Calculated properties

PET-OMat-S (machine-learned potential) gives substitutional tin on the silicon site in Ag2SiS3 (Cmc2_1) (1/6 substitution) a substitutional energy of 0.84 eV.
SevenNet-0 (machine-learned potential) predicts that substitutional nitrogen on the oxygen site (1-fold site) in YBaP2O8 (P-3m1) (1/24 substitution) has a substitutional energy of 4.34 eV.
MACE-MPA-0 (machine-learned potential) predicts that substitutional phosphorus on the carbon site (site 3 of 3) in Nb5TaC6 (P-3m1) (1/24 substitution) has a substitutional energy of 0.73 eV.
r2SCAN meta-GGA predicts that substitutional magnesium on the bismuth site (next to 1 Sb and 5 Se) in Bi3SbSe3 (P2_1/m) (1/12 substitution) has a substitutional energy of -1.13 eV.
HSE06 hybrid DFT predicts that substitutional platinum on the vanadium site in B2 RuV (1/16 substitution) has a substitutional energy of -1.84 eV.
DFT-LDA gives substitutional germanium on the arsenic site (site 6 of 6) in Al2Ga3InAs6 (P1) (1/12 substitution) (remark: doubtful: it includes the strain energy of another functional's geometry) a substitutional energy of 1.57 eV.
HSE06+D3(BJ) gives substitutional arsenic on the sulfur site (site 5 of 5) in ordered Hf0.5Zr0.5S1.25Se0.75 (P3m1) (1/15 substitution) (remark: doubtful: it includes the strain energy of another functional's geometry) a substitutional energy of 3.34 eV.
DFT (PBEsol) predicts that substitutional germanium on the beryllium site in wurtzite beryllium oxide (P6_3mc) (1/36 substitution) has a substitutional energy of 7.59 eV.
r2SCAN+rVV10 gives substitutional selenium on the sulfur site (site 1 of 3) in GaMnLa3S7 (P6_3) (1/14 substitution) (remark: not the ground state) a substitutional energy of 0.57 eV.
rev-vdW-DF2 gives substitutional antimony on the tellurium site (next to 3 Hg and 1 Zn) in ordered Hg0.5Zn0.5Te (Pmn2_1) (1/16 substitution) (remark: doubtful: it includes the strain energy of another functional's geometry) a substitutional energy of 1.17 eV.
r2SCAN meta-GGA gives Zr substituting for Y (6-fold site) in Y7RuI12 (R-3) (1 in 14) a substitutional energy of 1.98 eV.
r2SCAN+SOC predicts that substitutional lanthanum on the strontium site in Ga2Ca2Sr (P4/mbm) (1/6 substitution) (remark: doubtful: it includes the strain energy of another functional's geometry) has a substitutional energy of -0.06 eV.
SevenNet-l3i5 (machine-learned potential) predicts that substitutional cadmium on the copper site in ZnCuNiTi (F-43m) (1/8 substitution) has a substitutional energy of 1.02 eV.
DFT (PBEsol) predicts that Ge substituting for Pt (site 1 of 2) in Pt3Al (I4/mcm) (1 in 24) has a substitutional energy of -0.17 eV.
DFT (PBEsol) predicts that substitutional carbon on the nitrogen site in BiSnSc4N2 (P-6m2) (1/8 substitution) has a substitutional energy of 2.26 eV.
r2SCAN meta-GGA predicts that substitutional molybdenum on the platinum site in Al3Pt2 (P-3m1) (1/18 substitution) (remark: doubtful) has a substitutional energy of 4.05 eV.